Relaxed structures from a DFT study of a free-standing (110) film of 10 cation layers cut from zinc blende (F-43m) GaN; indexed on a 4.5 × 4.5 × 4.5 Å cell, 2×2 cell, with 3 H2O taken up on each face per 57 Å² cell

They can include metastable forms, forms that only their symmetry keeps from distorting, and reference structures, such as a clean host or a free molecule. Many lattices were held, and may come from another functional. Learned potentials proposed many of the starting structures, and made any amorphous part.

A film (40 Ga, 12 H, 40 N and 6 O atoms), relaxed in r2SCAN+rVV10:
98
Lattice="6.3653 0 0 0 9.002 0 0 0 33.1" pbc="T T F"
H 0.103 4.986 6.981
H 4.774 0.676 7.271
H 2.125 5.627 7.627
N 0.176 5.57 7.811
H 5.729 6.185 7.762
O 3.064 5.498 7.857
N 4.773 0.882 8.267
H 1.57 7.422 8.522
H 4.753 2.727 8.72
Ga 6.17 0.022 9.322
N 1.587 8.08 9.311
Ga 3.38 9 9.312
Ga 3.155 4.512 9.368
Ga 6.359 4.519 9.367
O 1.568 3.429 9.547
N 4.754 3.442 9.481
O 4.786 7.743 9.686
N 3.188 1.103 10.945
N 6.343 1.113 10.95
Ga 1.585 6.791 10.925
Ga 1.584 2.189 10.987
Ga 4.762 2.249 11.007
N 0.03 5.611 10.985
N 3.135 5.61 10.992
Ga 4.764 6.628 11.125
N 1.583 7.874 12.543
N 1.584 3.326 12.578
N 4.765 3.377 12.589
Ga 0.017 4.474 12.574
Ga 3.15 4.475 12.578
N 4.765 7.856 12.627
Ga 3.181 8.987 12.558
Ga 6.35 8.986 12.554
Ga 1.585 6.741 14.144
N 3.18 1.104 14.162
N 6.354 1.105 14.152
Ga 1.585 2.22 14.174
Ga 4.767 2.237 14.169
N 3.17 5.607 14.166
N 6.364 5.608 14.163
Ga 4.766 6.728 14.2
N 1.586 7.859 15.743
Ga 6.357 8.981 15.74
N 1.585 3.353 15.76
N 4.768 3.359 15.761
Ga 3.173 4.48 15.755
Ga 6.362 4.482 15.755
N 4.766 7.858 15.776
Ga 3.178 8.985 15.759
N 6.359 1.106 17.323
N 3.174 5.603 17.345
N 6.359 5.61 17.343
Ga 1.587 6.733 17.339
N 3.176 1.108 17.357
Ga 1.583 2.23 17.352
Ga 4.769 2.231 17.351
Ga 4.764 6.73 17.357
N 1.579 3.354 18.945
N 4.77 3.354 18.945
Ga 3.174 4.47 18.93
Ga 6.358 4.486 18.934
N 1.589 7.857 18.934
N 4.76 7.859 18.942
Ga 6.358 8.979 18.9
Ga 3.175 8.991 18.957
N 6.356 1.103 20.474
Ga 1.575 2.234 20.545
Ga 4.771 2.234 20.547
N 3.175 5.576 20.525
N 6.356 5.627 20.514
Ga 1.607 6.724 20.525
Ga 4.74 6.725 20.527
N 3.173 1.121 20.559
Ga 6.355 8.878 21.976
Ga 3.175 4.438 22.115
Ga 6.352 4.498 22.095
N 1.621 7.86 22.115
N 4.726 7.86 22.113
Ga 3.176 0.038 22.177
N 1.568 3.362 22.15
N 4.779 3.352 22.159
O 0.012 0.99 23.415
O 3.159 5.679 23.555
N 6.345 5.691 23.621
Ga 1.585 6.768 23.734
Ga 4.747 6.761 23.736
N 3.178 1.327 23.791
Ga 4.971 2.248 23.791
Ga 1.396 2.271 23.779
H 6.345 4.976 24.383
H 3.16 0.669 24.58
N 6.364 3.131 24.834
O 4.656 7.746 25.248
N 1.769 7.82 25.289
H 0.955 8.434 25.34
H 3.718 7.877 25.477
H 0.001 2.927 25.831
H 1.697 7.235 26.119

A film (40 Ga, 12 H, 40 N and 6 O atoms), relaxed in r2SCAN+rVV10:
98
Lattice="6.3653 0 0 0 9.002 0 0 0 33.2" pbc="T T F"
H 3.075 5.013 7.019
H 4.763 0.7 7.31
H 1.051 5.652 7.666
N 3.001 5.596 7.85
H 3.813 6.212 7.802
O 0.112 5.525 7.897
N 4.768 0.906 8.306
H 1.609 7.445 8.56
H 4.789 2.751 8.757
Ga 6.163 0.022 9.348
N 1.59 8.104 9.349
Ga 3.372 0.046 9.364
Ga 0.021 4.537 9.408
Ga 3.184 4.544 9.405
N 4.788 3.466 9.519
O 1.609 3.455 9.585
O 4.757 7.767 9.726
N 3.199 1.138 10.992
N 6.355 1.13 10.978
Ga 1.593 2.216 11.024
Ga 4.781 2.274 11.045
N 0.042 5.636 11.032
N 3.147 5.636 11.023
Ga 1.592 6.816 10.963
Ga 4.778 6.653 11.165
Ga 3.192 0.012 12.599
Ga 6.361 0.012 12.588
N 1.592 3.352 12.616
N 4.776 3.404 12.626
Ga 0.026 4.502 12.618
Ga 3.159 4.5 12.612
N 1.595 7.901 12.58
N 4.777 7.882 12.666
N 3.188 1.132 14.201
N 6.362 1.132 14.187
Ga 1.592 2.247 14.211
Ga 4.775 2.265 14.205
N 0.007 5.636 14.205
N 3.178 5.634 14.2
Ga 1.593 6.769 14.18
Ga 4.775 6.756 14.239
Ga 3.185 0.012 15.797
Ga 6.364 0.007 15.776
N 1.592 3.382 15.796
N 4.775 3.389 15.795
Ga 0.004 4.511 15.796
Ga 3.18 4.509 15.792
N 1.593 7.888 15.778
N 4.773 7.886 15.816
N 0 1.135 17.359
N 3.183 1.137 17.393
Ga 1.59 2.26 17.387
Ga 4.776 2.262 17.383
N 0.002 5.639 17.384
N 3.181 5.632 17.384
Ga 1.594 6.762 17.372
Ga 4.771 6.758 17.398
Ga 0 0.002 18.934
Ga 3.183 0.015 18.99
N 1.586 3.386 18.978
N 4.778 3.388 18.973
Ga 0 4.521 18.978
Ga 3.181 4.502 18.972
N 1.598 7.885 18.965
N 4.768 7.884 18.985
N 0 1.128 20.509
N 3.184 1.151 20.587
Ga 1.584 2.263 20.571
Ga 4.782 2.263 20.564
N 3.18 5.608 20.572
N 0 5.656 20.564
Ga 1.613 6.755 20.557
Ga 4.749 6.751 20.575
Ga 6.363 8.901 22.007
N 1.632 7.895 22.141
Ga 3.18 0.075 22.209
N 1.577 3.378 22.171
N 4.788 3.389 22.157
Ga 0.003 4.528 22.159
Ga 3.181 4.47 22.16
N 4.729 7.892 22.161
O 6.341 0.987 23.473
N 0.009 5.742 23.675
N 3.194 5.672 23.701
N 3.177 1.383 23.83
Ga 1.363 2.266 23.782
Ga 4.979 2.293 23.765
Ga 1.6 6.827 23.781
Ga 4.777 6.838 23.806
H 0.013 5.051 24.444
H 3.21 0.724 24.619
H 3.174 5.116 24.559
O 6.355 3.138 24.739
O 1.65 7.875 25.262
N 4.625 7.953 25.322
H 5.456 8.544 25.368
H 2.578 7.995 25.526
H 4.66 7.408 26.181

A film (40 Ga, 12 H, 40 N and 6 O atoms), relaxed in r2SCAN+rVV10:
98
Lattice="6.3653 0 0 0 9.002 0 0 0 33.2" pbc="T T F"
H 3.064 5.154 7.01
H 0.982 5.737 7.658
H 3.861 6.289 7.824
O 0.055 5.613 7.92
N 3.031 5.697 7.869
O 4.761 0.879 8.447
H 1.582 2.858 8.628
H 1.62 7.468 8.567
H 4.784 2.792 8.743
Ga 3.386 0.034 9.423
Ga 6.135 0.008 9.404
Ga 0.007 4.568 9.403
Ga 3.184 4.578 9.383
N 1.585 8.126 9.357
N 1.601 3.413 9.486
N 4.781 3.483 9.512
O 4.749 7.73 9.713
N 3.195 1.13 11.032
N 6.349 1.119 11.013
Ga 1.588 2.21 11.027
Ga 4.776 2.269 11.028
N 0.04 5.636 11.042
N 3.137 5.632 11.029
Ga 1.588 6.818 10.977
Ga 4.77 6.642 11.179
Ga 3.189 0.004 12.624
Ga 6.356 0.003 12.613
N 1.587 3.348 12.615
N 4.772 3.397 12.623
Ga 0.02 4.494 12.625
Ga 3.157 4.491 12.616
N 1.591 7.894 12.598
N 4.772 7.87 12.677
N 3.186 1.128 14.218
N 6.359 1.128 14.203
Ga 1.589 2.242 14.215
Ga 4.773 2.262 14.209
N 0.005 5.625 14.216
N 3.175 5.623 14.208
Ga 1.591 6.757 14.193
Ga 4.771 6.743 14.251
Ga 3.183 0.004 15.811
Ga 6.362 -0.001 15.789
N 1.59 3.372 15.803
N 4.773 3.38 15.804
Ga 0.002 4.501 15.806
Ga 3.178 4.499 15.801
N 1.592 7.88 15.79
N 4.771 7.878 15.825
N 3.182 1.129 17.406
N 6.364 1.126 17.371
Ga 1.589 2.251 17.396
Ga 4.775 2.254 17.393
N 0.001 5.631 17.393
N 3.18 5.623 17.393
Ga 4.77 6.749 17.407
Ga 1.594 6.753 17.384
Ga 6.364 8.994 18.946
Ga 3.182 0.007 19.003
N 1.585 3.378 18.987
N 4.778 3.38 18.983
Ga 0 4.513 18.988
Ga 3.181 4.493 18.981
N 1.597 7.876 18.977
N 4.767 7.875 18.995
N 0 1.12 20.519
N 3.183 1.143 20.599
Ga 1.584 2.255 20.58
Ga 4.782 2.256 20.575
N 0 5.648 20.575
N 3.18 5.599 20.582
Ga 1.613 6.745 20.569
Ga 4.749 6.742 20.585
Ga 6.363 8.893 22.017
Ga 3.181 0.068 22.22
N 1.577 3.37 22.181
N 4.788 3.382 22.167
Ga 0.004 4.521 22.17
Ga 3.181 4.461 22.17
N 1.633 7.887 22.152
N 4.729 7.884 22.171
O 6.342 0.979 23.483
N 0.01 5.736 23.686
N 3.194 5.664 23.711
N 3.179 1.375 23.84
Ga 1.364 2.258 23.791
Ga 4.98 2.285 23.774
Ga 1.601 6.821 23.792
Ga 4.778 6.83 23.815
H 0.014 5.045 24.455
H 3.212 0.717 24.63
H 3.175 5.109 24.57
O 6.356 3.13 24.749
O 1.653 7.869 25.273
N 4.626 7.946 25.332
H 5.456 8.538 25.377
H 2.581 7.988 25.537
H 4.661 7.401 26.19

A film (40 Ga, 12 H, 40 N and 6 O atoms), relaxed in r2SCAN+rVV10:
98
Lattice="6.3653 0 0 0 9.002 0 0 0 33.1" pbc="T T F"
H 3.044 5.047 7.006
H 4.763 0.569 7.283
H 1.07 5.673 7.713
H 3.84 6.188 7.805
O 0.123 5.589 7.932
N 2.999 5.611 7.852
N 4.763 0.843 8.261
H 4.772 1.888 8.354
H 1.601 7.41 8.558
N 1.583 8.082 9.336
Ga 3.328 0.013 9.439
N 4.773 3.406 9.446
Ga 3.221 4.479 9.367
Ga 6.318 4.479 9.365
Ga 6.19 8.989 9.43
O 1.592 3.443 9.554
O 4.747 7.774 9.686
N 3.192 1.145 10.984
N 6.343 1.132 10.978
Ga 1.583 2.234 11.002
Ga 4.772 2.328 10.987
N 0.028 5.625 11.01
N 3.139 5.626 10.998
Ga 1.581 6.766 10.974
Ga 4.768 6.628 11.137
Ga 3.185 0.008 12.589
Ga 6.352 0.007 12.592
N 1.583 3.351 12.6
N 4.767 3.395 12.623
Ga 0.011 4.497 12.598
Ga 3.156 4.495 12.591
N 1.586 7.897 12.566
N 4.768 7.876 12.633
N 3.181 1.128 14.18
N 6.356 1.127 14.187
Ga 1.586 2.245 14.195
Ga 4.768 2.261 14.193
N 0.001 5.631 14.19
N 3.171 5.631 14.184
Ga 1.585 6.763 14.17
Ga 4.769 6.75 14.217
Ga 3.179 0.002 15.769
Ga 6.359 0.007 15.784
N 1.587 3.377 15.78
N 4.769 3.384 15.786
Ga 3.175 4.507 15.776
Ga 6.363 4.505 15.779
N 1.585 7.884 15.768
N 4.77 7.882 15.794
N 3.178 1.13 17.352
N 6.36 1.133 17.379
Ga 1.588 2.255 17.372
Ga 4.768 2.257 17.373
N 3.176 5.636 17.365
N 6.362 5.626 17.37
Ga 1.582 6.758 17.363
Ga 4.774 6.754 17.378
Ga 3.177 0 18.931
Ga 6.361 0.015 18.98
N 1.592 3.378 18.965
N 4.763 3.38 18.966
Ga 3.176 4.514 18.954
Ga 6.361 4.496 18.962
N 1.58 7.883 18.955
N 4.775 7.884 18.962
N 3.178 1.121 20.515
N 3.176 5.66 20.537
Ga 1.552 6.755 20.549
Ga 4.801 6.751 20.544
N 6.36 1.139 20.581
Ga 1.589 2.252 20.557
Ga 4.767 2.255 20.557
N 6.361 5.597 20.553
Ga 3.171 8.895 22.021
Ga 3.174 4.506 22.085
N 1.551 7.882 22.146
N 4.799 7.885 22.143
Ga 6.363 0.075 22.243
N 1.614 3.381 22.164
N 4.746 3.393 22.159
Ga 0.003 4.493 22.206
O 3.188 1.017 23.486
O 3.182 5.718 23.581
Ga 1.682 2.205 23.718
Ga 4.676 2.224 23.709
Ga 1.526 6.709 23.731
Ga 4.843 6.663 23.654
N 0.005 5.594 23.751
N 6.356 1.256 23.855
N 3.174 3.071 24.879
H 3.165 4.093 24.902
H 1.368 8.61 25.078
H 5.122 8.723 25.068
O 1.807 7.762 25.24
N 4.617 7.849 25.257
H 3.594 8.019 25.378
H 3.175 2.741 25.84
H 5.01 7.431 26.094

A film (40 Ga, 12 H, 40 N and 6 O atoms), relaxed in r2SCAN+rVV10:
98
Lattice="6.3653 0 0 0 9.002 0 0 0 33.1" pbc="T T F"
H 3.311 5.04 6.984
H 1.595 0.562 7.26
H 5.287 5.665 7.693
N 3.358 5.604 7.831
H 2.517 6.181 7.786
O 6.234 5.582 7.911
N 1.595 0.835 8.239
H 1.587 1.88 8.333
H 4.757 7.401 8.534
Ga 0.041 4.47 9.343
Ga 3.138 4.47 9.344
N 4.775 8.073 9.313
Ga 3.031 0.003 9.416
N 1.586 3.396 9.424
Ga 0.168 8.98 9.407
O 4.767 3.434 9.531
O 1.611 7.765 9.664
N 0.016 1.122 10.955
N 3.168 1.135 10.962
Ga 4.777 2.224 10.98
Ga 1.587 2.318 10.965
N 3.221 5.616 10.975
N 6.332 5.615 10.988
Ga 4.779 6.756 10.951
Ga 1.593 6.618 11.114
N 4.775 7.886 12.544
N 4.777 3.339 12.578
N 1.593 3.384 12.601
Ga 3.204 4.484 12.568
Ga 6.349 4.486 12.575
N 1.593 7.865 12.611
Ga 0.009 8.997 12.57
Ga 3.176 8.998 12.567
Ga 4.776 6.75 14.147
N 0.005 1.115 14.165
N 3.181 1.116 14.158
Ga 1.593 2.248 14.171
Ga 4.776 2.232 14.172
N 3.19 5.619 14.16
N 6.361 5.619 14.167
Ga 1.592 6.737 14.193
N 4.777 7.87 15.745
Ga 3.183 8.99 15.746
N 1.593 3.37 15.764
N 4.775 3.364 15.758
Ga 3.186 4.493 15.751
Ga 6.364 4.492 15.755
N 1.592 7.868 15.771
Ga 0.003 8.993 15.761
N 3.184 1.117 17.329
Ga 1.594 2.242 17.35
Ga 4.774 2.241 17.348
N 0 5.615 17.346
N 3.185 5.621 17.339
Ga 4.778 6.744 17.342
N 0.002 1.119 17.355
Ga 1.59 6.741 17.355
N 1.597 3.367 18.943
N 4.772 3.366 18.94
Ga 0.001 4.484 18.931
Ga 3.185 4.5 18.931
N 1.587 7.871 18.94
N 4.782 7.87 18.936
Ga 3.184 8.989 18.908
Ga 0.001 0 18.955
N 3.184 1.114 20.491
Ga 1.6 2.248 20.536
Ga 4.767 2.248 20.533
N 0.003 5.592 20.525
N 3.185 5.636 20.501
Ga 1.575 6.738 20.531
Ga 4.795 6.736 20.531
N 0 1.136 20.558
Ga 3.184 8.87 21.988
N 1.608 3.374 22.149
N 4.759 3.387 22.139
Ga 0.004 4.477 22.124
Ga 3.179 4.57 22.137
N 1.559 7.868 22.117
N 4.813 7.869 22.125
Ga 0.005 0.007 22.151
O 3.204 1.016 23.438
O 6.359 5.687 23.573
Ga 1.761 2.23 23.698
Ga 4.623 2.256 23.685
N 3.179 5.649 23.678
N 0.002 1.324 23.789
Ga 1.633 6.723 23.762
Ga 4.73 6.723 23.757
H 6.347 0.651 24.568
H 3.18 4.133 24.769
N 3.189 3.088 24.864
O 1.463 7.832 25.197
N 4.95 7.861 25.268
H 4.109 8.438 25.311
H 0.516 7.918 25.412
H 3.191 2.816 25.843
H 4.903 7.3 26.116

A film (40 Ga, 12 H, 40 N and 6 O atoms), relaxed in r2SCAN+rVV10:
98
Lattice="6.3653 0 0 0 9.002 0 0 0 33" pbc="T T F"
H 3.319 0.544 6.996
H 1.599 5.07 7.273
H 5.29 1.174 7.707
N 3.36 1.11 7.842
H 2.517 1.684 7.792
O 6.236 1.091 7.927
N 1.597 5.344 8.252
H 1.588 6.389 8.344
H 4.757 2.909 8.549
N 4.776 3.581 9.327
Ga 0.169 4.487 9.418
Ga 3.032 4.514 9.431
N 1.587 7.907 9.438
Ga 0.042 8.981 9.359
Ga 3.139 8.98 9.357
O 4.769 7.945 9.546
O 1.612 3.274 9.679
N 3.222 1.125 10.987
N 6.334 1.124 11.004
Ga 4.78 2.265 10.965
N 0.017 5.632 10.966
N 3.169 5.645 10.977
Ga 4.779 6.734 10.993
Ga 1.588 6.828 10.978
Ga 1.594 2.127 11.13
N 1.594 3.374 12.626
N 4.776 3.395 12.558
Ga 0.01 4.506 12.58
Ga 3.177 4.508 12.584
N 1.594 7.894 12.614
N 4.779 7.85 12.591
Ga 3.205 8.995 12.579
Ga 6.351 8.998 12.592
N 3.191 1.128 14.17
N 6.362 1.129 14.186
Ga 1.594 2.247 14.21
Ga 4.777 2.26 14.162
N 0.007 5.625 14.174
N 3.182 5.627 14.177
Ga 4.778 6.743 14.185
Ga 1.594 6.759 14.184
Ga 0 0.004 15.778
Ga 3.188 -0.001 15.757
N 1.595 3.377 15.789
N 4.776 3.379 15.761
Ga 0.004 4.5 15.767
Ga 3.184 4.503 15.77
N 1.593 7.881 15.776
N 4.778 7.875 15.769
N 3.187 1.126 17.342
N 0.001 1.128 17.373
Ga 1.595 2.248 17.373
Ga 4.776 2.252 17.355
N 0.003 5.624 17.359
N 3.185 5.63 17.357
Ga 1.592 6.753 17.362
Ga 4.779 6.751 17.358
Ga 0.003 4.489 18.943
N 4.782 7.877 18.948
Ga 3.185 8.997 18.919
Ga 0.002 0.01 18.974
N 1.598 3.375 18.962
N 4.772 3.375 18.951
Ga 3.185 4.509 18.952
N 1.588 7.877 18.953
N 3.186 1.122 20.501
Ga 4.772 2.254 20.548
N 0.003 5.592 20.544
N 3.184 5.642 20.53
Ga 1.572 6.744 20.542
Ga 4.798 6.74 20.529
N 0.001 1.14 20.568
Ga 1.598 2.252 20.554
Ga 3.182 8.884 21.992
Ga 0.007 4.447 22.128
N 1.551 7.88 22.129
N 4.822 7.884 22.118
Ga 0.008 0.073 22.224
N 1.614 3.372 22.172
N 4.754 3.384 22.16
Ga 3.177 4.544 22.157
O 3.196 0.985 23.469
O 0.004 5.695 23.585
Ga 4.737 6.675 23.634
Ga 1.698 2.18 23.725
Ga 4.672 2.202 23.71
N 3.183 5.647 23.707
Ga 1.646 6.733 23.727
N 6.36 1.241 23.851
H 3.177 4.079 24.809
N 3.183 3.041 24.873
H 1.166 8.637 24.997
H 5.318 8.762 24.967
O 1.517 7.769 25.249
N 4.836 7.888 25.239
H 3.87 8.084 25.521
H 3.185 2.763 25.851
H 5.366 7.482 26.004
